Calculated properties

Within r2SCAN+rVV10 with HSE06 band edges, a substitutional arsenic impurity at the sulfur site (As(S)) in NbS₄ (C2/c) (site 8f at 0.25 0.44 0.56) is found to have a ZPL position for electron capture by a center of charge 0 of 0.87 eV, a lattice relaxation energy for electron capture by the 0 charge state of 0.12 eV, an average phonon energy ⟨ħω⟩ for electron trapping at a defect of charge 0 of 28 meV, a lower-bound Huang-Rhys factor for capture of an electron by the defect with charge 0 of 4.3, a classical barrier height Eb for radiationless electron capture at defect charge 0 of 1.17 eV and a vertical emission energy for radiative electron capture by the 0 state of 0.75 eV.
Pt2Te3 (R-3m) was studied in r2SCAN+rVV10, where its nearest-neighbour Pt–Te distance equals 2.61 Å.